InTe, 2D sheet | DFT-r2SCAN | ionization potential 5.66 eV
Sb2SeTe2, 2D sheet, both in-plane lattice constants changed by -0.8% | DFT-PBEsol (remark: doubtful) | ionization potential 4.85 eV
GeBiSbSe4, 2D sheet | WC (remark: doubtful) | ionization potential 4.95 eV
GeO, 2D sheet | MS2 | ionization potential 5.87 eV